Task: estimate the DFT (r2SCAN) result for a neutral H interstitial in MnAu9Ag2 (space group P4/mmm) (24-atom cell, from the pure elements) (remark: not the ground state).
Answer: ΔEf 0.97 eV

Q: What does DFT (r2SCAN) give for a neutral Cu-on-Al antisite defect (Cu_Al) in ZrCuAl2 (space group C2/m, monoclinic) (36-atom supercell, referenced to the pure elements) (remark: doubtful)?
A: The ΔEf is 0.53 eV.

Q: What does DFT-PBEsol give for a neutral Cl interstitial (Cl_i) in Tl2MnGeCl6 (space group R-3, rhombohedral) (30-atom supercell, referenced to the pure elements) (remark: not the ground state)?
A: The ΔEf is -0.01 eV.

Q: What does hybrid DFT (HSE06) give for a neutral Ge-site vacancy (V_Ge) (6-fold site) in IrPtGe2 (space group P2_1/m, monoclinic) (32-atom supercell, referenced to the pure elements) (remark: doubtful: it includes the strain energy of another functional's geometry)?
A: The ΔEf is 3.32 eV.

Q: What does DFT-PBEsol give for a neutral Be-site vacancy (V_Be) in MgBe2P2 (space group P-3m1, trigonal) (45-atom supercell, referenced to the pure elements)?
A: The ΔEf is 1.88 eV.

Task: estimate the hybrid DFT (HSE06) result for a neutral Se-site vacancy (V_Se) (site 1 of 5) in a sheet of TiSn4S5Se5 (30-atom supercell, referenced to the pure elements).
Answer: ΔEf 1.42 eV

Task: estimate the hybrid DFT (HSE06) result for a neutral P-on-Sb antisite (site 2 of 2) in In4P2AsSb (space group Cm) (32-atom cell, from the pure elements) (remark: doubtful: it includes the strain energy of another functional's geometry).
Answer: ΔEf -0.27 eV

Q: What does DFT-PBEsol give for a neutral Cu vacancy (site 2 of 3) in ZrCu7Al5 (space group Cm) (26-atom cell, from the pure elements)?
A: The ΔEf is 1.59 eV.